rev-vdW-DF2 gives a neutral Hf vacancy (next to 6 Te) in HfZrSe2Te2 (P3m1) (48-atom cell) (remark: doubtful: the cell, or its vacuum, may be too small for this result) an average DOS within approximately ±0.4 eV of the Fermi level of 0.304 states/eV per atom.
r²SCAN gives a neutral Be vacancy in BeGaAlSe4 (I-4) (56-atom cell, from the pure elements) a formation energy of 3.29 eV.
DD-RSH-CAM predicts that Cu at the Au position in FrKAu4P2 (I-4m2, No. 119) (1/16 substitution) has a theoretical widest band gap in the vicinity of the Fermi level of 1.707 eV and a theoretical gap between the highest occupied and lowest unoccupied levels of 1.707 eV.
GGA-PBEsol gives a neutral Co interstitial in CaCoF5 (C2/c) (28-atom cell, from the pure elements) (remark: not the ground state) a formation energy of -0.49 eV.